CdSiNSb in P3m1, no. 156, under 0.5 GPa pressure by GGA-PBE → cell volume per atom 22 Å³/atom